| crystal | space group | system | method | remark | result |
|---|---|---|---|---|---|
| pseudowollastonite-type BaGeO$_3$ | #15 | O self-interstitial | r2SCAN with HSE06 band edges | - | ZPL (e⁻ capture at q = +1) 4.13 eV; d$_{FC}$ (electron capture, initial charge state +1) 1.29 eV; avg. phonon energy (e⁻ capture at q = +1) 77 meV; lower limit of the Huang-Rhys parameter for electron capture at q = +1 16.7; classical barrier height E$_b$ for radiationless electron capture at defect charge +1 1.56 eV; emission peak energy for radiative electron capture in charge state +1 2.84 eV |
| 2H-NiBaO3 | - | Y_Ba defect | r2SCAN with HSE06 band edges | further charges may be stable | 0–0 transition energy for hole capture starting from charge state 0 2.26 eV; Franck–Condon relaxation energy on hole trapping by the 0 charge state 0.88 eV; average vibrational quantum for hole capture by a center of charge 0 48 meV; lower bound on the Huang–Rhys factor S for hole capture in charge state 0 18.1; classical hole capture barrier (q = 0) 0.55 eV; free-to-bound emission peak (radiative hole capture, initial q = 0) 1.38 eV |
| Sr$_3$TeS$_2$ | #71 | S vacancy defect | r2SCAN+rVV10 with HSE06 band edges | further charges may be stable | ZPL (e⁻ capture at q = +2) 1.63 eV; d$_{FC}$ (electron capture, initial charge state +2) 0.51 eV; avg. phonon energy (e⁻ capture at q = +2) 18 meV; lower limit of the Huang-Rhys parameter for electron capture at q = +2 27.6; classical barrier height E$_b$ for radiationless electron capture at defect charge +2 0.62 eV; emission peak energy for radiative electron capture in charge state +2 1.12 eV |
| MgCN2 | R-3m | interstitial H | r2SCAN with HSE06 band edges | - | 0–0 transition energy for hole capture starting from charge state 0 2.96 eV; Franck–Condon relaxation energy on hole trapping by the 0 charge state 2.30 eV; average vibrational quantum for hole capture by a center of charge 0 92 meV; lower bound on the Huang–Rhys factor S for hole capture in charge state 0 24.9; classical hole capture barrier (q = 0) 0.05 eV |
| MgZnSeS | #156 | substitutional Li on the Mg site | r2SCAN with HSE06 band edges | further charges may be stable | ZPL (e⁻ capture at q = 0) 2.00 eV; d$_{FC}$ (electron capture, initial charge state 0) 0.50 eV; avg. phonon energy (e⁻ capture at q = 0) 32 meV; lower limit of the Huang-Rhys parameter for electron capture at q = 0 15.5; classical barrier height E$_b$ for radiationless electron capture at defect charge 0 1.14 eV; emission peak energy for radiative electron capture in charge state 0 1.51 eV |
| CaTi$_2$O$_5$ | #55 | interstitial H atom | r2SCAN with HSE06 band edges | - | 0–0 transition energy for hole capture starting from charge state 0 3.69 eV; Franck–Condon relaxation energy on hole trapping by the 0 charge state 0.65 eV; average vibrational quantum for hole capture by a center of charge 0 83 meV; lower bound on the Huang–Rhys factor S for hole capture in charge state 0 7.8; classical hole capture barrier (q = 0) 3.58 eV; free-to-bound emission peak (radiative hole capture, initial q = 0) 3.05 eV |
| α-Si3N4 | P31c | Nb on Si's site, site 6c at 0.08 0.51 0 | hybrid DFT (HSE06) | - | ZPL (e⁻ capture at q = +1) 3.37 eV; d$_{FC}$ (electron capture, initial charge state +1) 0.68 eV; avg. phonon energy (e⁻ capture at q = +1) 114 meV; lower limit of the Huang-Rhys parameter for electron capture at q = +1 5.9; classical barrier height E$_b$ for radiationless electron capture at defect charge +1 2.68 eV; emission peak energy for radiative electron capture in charge state +1 2.70 eV |
| Ruddlesden–Popper Ba$_3$Sn$_2$O$_7$ | - | substitutional N on the O site, site 8g at 0 0.5 0.1 | r2SCAN with HSE06 band edges | - | 0–0 transition energy for hole capture starting from charge state -1 2.33 eV; Franck–Condon relaxation energy on hole trapping by the -1 charge state 0.87 eV; average vibrational quantum for hole capture by a center of charge -1 47 meV; lower bound on the Huang–Rhys factor S for hole capture in charge state -1 18.8; classical hole capture barrier (q = -1) 0.60 eV; free-to-bound emission peak (radiative hole capture, initial q = -1) 1.45 eV |
| Li$_2$O | #225 | interstitial H atom | r2SCAN with HSE06 band edges | - | ZPL (e⁻ capture at q = 0) 3.40 eV; d$_{FC}$ (electron capture, initial charge state 0) 1.42 eV; avg. phonon energy (e⁻ capture at q = 0) 80 meV; lower limit of the Huang-Rhys parameter for electron capture at q = 0 17.8; classical barrier height E$_b$ for radiationless electron capture at defect charge 0 0.69 eV; emission peak energy for radiative electron capture in charge state 0 1.98 eV |
| BaGe$_2$P$_2$ | #105 | P vacancy defect | r2SCAN with HSE06 band edges | - | ZPL (e⁻ capture at q = +1) 0.70 eV; d$_{FC}$ (electron capture, initial charge state +1) 0.21 eV; avg. phonon energy (e⁻ capture at q = +1) 20 meV; lower limit of the Huang-Rhys parameter for electron capture at q = +1 10.6; classical barrier height E$_b$ for radiationless electron capture at defect charge +1 0.28 eV; emission peak energy for radiative electron capture in charge state +1 0.49 eV |
| Sr$_2$(CN$_2$)Cl$_2$ | #12 | Cl self-interstitial | r2SCAN with HSE06 band edges | further charges may be stable | ZPL (e⁻ capture at q = 0) 4.32 eV; d$_{FC}$ (electron capture, initial charge state 0) 0.87 eV; avg. phonon energy (e⁻ capture at q = 0) 54 meV; lower limit of the Huang-Rhys parameter for electron capture at q = 0 16.3; classical barrier height E$_b$ for radiationless electron capture at defect charge 0 3.39 eV; emission peak energy for radiative electron capture in charge state 0 3.44 eV |
| RbCdCl$_3$ | #62 | substitutional Y on the Cd site | r2SCAN+rVV10 with HSE06 band edges | - | 0–0 transition energy for hole capture starting from charge state 0 4.00 eV; Franck–Condon relaxation energy on hole trapping by the 0 charge state 1.31 eV; average vibrational quantum for hole capture by a center of charge 0 21 meV; lower bound on the Huang–Rhys factor S for hole capture in charge state 0 61.0; classical hole capture barrier (q = 0) 1.38 eV; free-to-bound emission peak (radiative hole capture, initial q = 0) 2.69 eV |
| tetragonal AgInS$_2$ | - | substitutional N on the S site | hybrid DFT (HSE06) | - | ZPL (e⁻ capture at q = 0) 0.85 eV; d$_{FC}$ (electron capture, initial charge state 0) 0.29 eV; avg. phonon energy (e⁻ capture at q = 0) 31 meV; lower limit of the Huang-Rhys parameter for electron capture at q = 0 9.4; classical barrier height E$_b$ for radiationless electron capture at defect charge 0 0.28 eV; emission peak energy for radiative electron capture in charge state 0 0.57 eV |
| ZnInGaO$_4$ | #160 | substitutional Ir on the Zn site | hybrid DFT (HSE06) | further charges may be stable | 0–0 transition energy for hole capture starting from charge state +1 1.83 eV; Franck–Condon relaxation energy on hole trapping by the +1 charge state 1.06 eV; average vibrational quantum for hole capture by a center of charge +1 62 meV; lower bound on the Huang–Rhys factor S for hole capture in charge state +1 17.1; classical hole capture barrier (q = +1) 0.14 eV; free-to-bound emission peak (radiative hole capture, initial q = +1) 0.78 eV |
| Sr$_3$Ga$_2$P$_4$ | #15 | P vacancy defect, site 8f at 0.16 0.08 0.58 | r2SCAN with HSE06 band edges | further charges may be stable | 0–0 transition energy for hole capture starting from charge state 0 0.90 eV; Franck–Condon relaxation energy on hole trapping by the 0 charge state 0.36 eV; average vibrational quantum for hole capture by a center of charge 0 25 meV; lower bound on the Huang–Rhys factor S for hole capture in charge state 0 14.4; classical hole capture barrier (q = 0) 0.20 eV; free-to-bound emission peak (radiative hole capture, initial q = 0) 0.54 eV |
| HfGe$_2$O$_6$ | #15 | Ge on the Hf site | r2SCAN with HSE06 band edges | - | 0–0 transition energy for hole capture starting from charge state -2 4.80 eV; Franck–Condon relaxation energy on hole trapping by the -2 charge state 1.29 eV; average vibrational quantum for hole capture by a center of charge -2 59 meV; lower bound on the Huang–Rhys factor S for hole capture in charge state -2 22.0; classical hole capture barrier (q = -2) 2.38 eV; free-to-bound emission peak (radiative hole capture, initial q = -2) 3.51 eV |
| anosovite-type Ta$_3$N$_5$ | - | substitutional Ru on the Ta site, site 8f at 0 0.13 0.56 | hybrid DFT (HSE06) | - | 0–0 transition energy for hole capture starting from charge state -1 1.21 eV; Franck–Condon relaxation energy on hole trapping by the -1 charge state 0.47 eV; average vibrational quantum for hole capture by a center of charge -1 71 meV; lower bound on the Huang–Rhys factor S for hole capture in charge state -1 6.6; classical hole capture barrier (q = -1) 0.30 eV; free-to-bound emission peak (radiative hole capture, initial q = -1) 0.75 eV |
| Cd$_3$ZnO$_4$ | #31 | Cd vacancy defect, site 2a at 0 0.16 0 | r2SCAN with HSE06 band edges | further charges may be stable | 0–0 transition energy for hole capture starting from charge state +1 0.80 eV; Franck–Condon relaxation energy on hole trapping by the +1 charge state 1.03 eV |
| anatase TiO$_2$ | #141 | interstitial Ag atom | hybrid DFT (HSE06) | further charges may be stable | 0–0 transition energy for hole capture starting from charge state +1 1.96 eV; Franck–Condon relaxation energy on hole trapping by the +1 charge state 0.98 eV; average vibrational quantum for hole capture by a center of charge +1 64 meV; lower bound on the Huang–Rhys factor S for hole capture in charge state +1 15.3; classical hole capture barrier (q = +1) 0.25 eV; free-to-bound emission peak (radiative hole capture, initial q = +1) 0.99 eV |
| pseudowollastonite (CaSiO3) | C2/c | F on O's site, site 8f at 0.15 0.15 0.19 | r2SCAN with HSE06 band edges | - | 0–0 transition energy for hole capture starting from charge state -1 4.50 eV; Franck–Condon relaxation energy on hole trapping by the -1 charge state 2.13 eV; average vibrational quantum for hole capture by a center of charge -1 62 meV; lower bound on the Huang–Rhys factor S for hole capture in charge state -1 34.1; classical hole capture barrier (q = -1) 0.66 eV; free-to-bound emission peak (radiative hole capture, initial q = -1) 2.37 eV |
| LaSiP3 | P21/c | Ge on P's site, site 4e at 0.16 0.06 0.46 | r2SCAN with HSE06 band edges | - | ZPL (e⁻ capture at q = 0) 0.83 eV; d$_{FC}$ (electron capture, initial charge state 0) 0.20 eV; avg. phonon energy (e⁻ capture at q = 0) 34 meV; lower limit of the Huang-Rhys parameter for electron capture at q = 0 5.9; classical barrier height E$_b$ for radiationless electron capture at defect charge 0 0.50 eV; emission peak energy for radiative electron capture in charge state 0 0.63 eV |
| AlN | - | interstitial Ti atom | r2SCAN with HSE06 band edges | - | ZPL (e⁻ capture at q = +3) 3.26 eV; d$_{FC}$ (electron capture, initial charge state +3) 0.75 eV; emission peak energy for radiative electron capture in charge state +3 2.50 eV; emission FWHM at 300 K for electron capture in charge state +3 0.63 eV |
| Rb2GeS3 | C2/m | F on S's site, site 4i at 0.39 0 0.59 | r2SCAN+rVV10 with HSE06 band edges | - | 0–0 transition energy for hole capture starting from charge state -1 1.99 eV; Franck–Condon relaxation energy on hole trapping by the -1 charge state 1.08 eV; average vibrational quantum for hole capture by a center of charge -1 23 meV; lower bound on the Huang–Rhys factor S for hole capture in charge state -1 47.2; classical hole capture barrier (q = -1) 0.19 eV; free-to-bound emission peak (radiative hole capture, initial q = -1) 0.90 eV |
| Ca$_3$SeS$_2$ | #164 | S vacancy defect | r2SCAN with HSE06 band edges | further charges may be stable | ZPL (e⁻ capture at q = +2) 1.76 eV; d$_{FC}$ (electron capture, initial charge state +2) 0.54 eV; avg. phonon energy (e⁻ capture at q = +2) 27 meV; lower limit of the Huang-Rhys parameter for electron capture at q = +2 20.1; classical barrier height E$_b$ for radiationless electron capture at defect charge +2 0.68 eV; emission peak energy for radiative electron capture in charge state +2 1.22 eV |
| HfOS | #198 | S vacancy defect | r2SCAN with HSE06 band edges | further charges may be stable | 0–0 transition energy for hole capture starting from charge state +1 2.27 eV; Franck–Condon relaxation energy on hole trapping by the +1 charge state 0.83 eV; average vibrational quantum for hole capture by a center of charge +1 39 meV; lower bound on the Huang–Rhys factor S for hole capture in charge state +1 21.0; classical hole capture barrier (q = +1) 0.63 eV; free-to-bound emission peak (radiative hole capture, initial q = +1) 1.44 eV |
| Ag$_2$GeS$_3$ | #36 | Ge on the S site, site 4a at 0 0.36 0.83 | r2SCAN with HSE06 band edges | - | 0–0 transition energy for hole capture starting from charge state -1 1.19 eV; Franck–Condon relaxation energy on hole trapping by the -1 charge state 0.13 eV; free-to-bound emission peak (radiative hole capture, initial q = -1) 1.05 eV; FWHM at 300 K of the luminescence from hole capture by a centre of charge -1 0.20 eV |
| Ba$_2$MgC$_6$O$_6$N$_6$ | #148 | N vacancy defect | r2SCAN with HSE06 band edges | further charges may be stable | 0–0 transition energy for hole capture starting from charge state 0 3.02 eV; Franck–Condon relaxation energy on hole trapping by the 0 charge state 1.06 eV; average vibrational quantum for hole capture by a center of charge 0 123 meV; classical hole capture barrier (q = 0) 0.90 eV; free-to-bound emission peak (radiative hole capture, initial q = 0) 1.96 eV; FWHM at 300 K of the luminescence from hole capture by a centre of charge 0 0.86 eV |
| Cu3Ga3SiSe8 | P-4 | Cr on Cu's site, site 1a at 0 0 0 | r2SCAN with HSE06 band edges | - | ZPL (e⁻ capture at q = +1) 1.05 eV; d$_{FC}$ (electron capture, initial charge state +1) 0.12 eV; emission peak energy for radiative electron capture in charge state +1 0.93 eV; emission FWHM at 300 K for electron capture in charge state +1 0.18 eV |
| Ba$_3$ZnPtO$_6$ | #167 | O vacancy defect | r2SCAN with HSE06 band edges | further charges may be stable | ZPL (e⁻ capture at q = +1) 2.96 eV; d$_{FC}$ (electron capture, initial charge state +1) 0.88 eV; avg. phonon energy (e⁻ capture at q = +1) 43 meV; lower limit of the Huang-Rhys parameter for electron capture at q = +1 20.5; classical barrier height E$_b$ for radiationless electron capture at defect charge +1 1.23 eV; emission peak energy for radiative electron capture in charge state +1 2.08 eV |
| rhombohedral LaAlO$_3$ | #167 | substitutional Mg on the La site | r2SCAN with HSE06 band edges | - | ZPL (e⁻ capture at q = 0) 4.51 eV; d$_{FC}$ (electron capture, initial charge state 0) 0.93 eV; avg. phonon energy (e⁻ capture at q = 0) 63 meV; lower limit of the Huang-Rhys parameter for electron capture at q = 0 14.7; classical barrier height E$_b$ for radiationless electron capture at defect charge 0 3.46 eV; emission peak energy for radiative electron capture in charge state 0 3.59 eV |
| BaZr$_2$F$_{10}$ | #15 | substitutional Ta on the Zr site | r2SCAN with HSE06 band edges | - | 0–0 transition energy for hole capture starting from charge state 0 6.39 eV; Franck–Condon relaxation energy on hole trapping by the 0 charge state 1.52 eV; average vibrational quantum for hole capture by a center of charge 0 66 meV; lower bound on the Huang–Rhys factor S for hole capture in charge state 0 23.0; classical hole capture barrier (q = 0) 3.91 eV; free-to-bound emission peak (radiative hole capture, initial q = 0) 4.87 eV |
| Cd$_3$BeTe$_4$ | #121 | substitutional F on the Te site | r2SCAN+rVV10 with HSE06 band edges | - | 0–0 transition energy for hole capture starting from charge state 0 1.41 eV; Franck–Condon relaxation energy on hole trapping by the 0 charge state 1.05 eV; average vibrational quantum for hole capture by a center of charge 0 17 meV; lower bound on the Huang–Rhys factor S for hole capture in charge state 0 60.5; classical hole capture barrier (q = 0) 0.03 eV |